Simulation summary

formula & space group & functional & E$_{form}$ [eV/atom] \\
\hline
monoclinic La$_{2}$NiSnO$_{6}$ & P2$_{1}$/c, No. 14 & r²SCAN & -2.7 \\
Na3OBr & Pm-3m & r²SCAN & -1.6 \\
orthorhombic CrOF & Pmn2$_{1}$, No. 31 & r²SCAN+U+rVV10 & -2.6 \\
tetragonal Co$_{4}$Pt & I4/m, No. 87 & r²SCAN & 0.0 \\
tetragonal HfNb$_{2}$H$_{4}$ & I4$_{1}$/a, No. 88 & r²SCAN & -0.3 \\
monoclinic Mg$_{2}$TeO$_{5}$ & C2/c, No. 15 & r²SCAN & -2.1 \\
orthorhombic TaFeSi$_{2}$ & Pbam, No. 55 & r²SCAN & -0.4 \\
trigonal BaBe$_{2}$(PO$_{4}$)$_{2}$ & P$\bar{3}$m1, No. 164 & r²SCAN0 & -3.0 \\